Simulation summary

a-La13.9Zr11.4Ti6.4Hf3.9O64.3 / r2SCAN with HSE06's shift (remark: a learned potential made the glass) / computed Tauc optical gap 4.70 eV / n(633 nm) 2.136
a-Si16.9B15.3Al10.2O28.8N28.8 / r2SCAN+rVV10 (remark: a learned potential made the glass) / mass per unit volume 2.581 g/cm3 / tensile modulus 140 GPa / average coordination number of the cations 3.68 / average bond distance 1.651 Å / energy of formation from the elements -1.89 eV per atom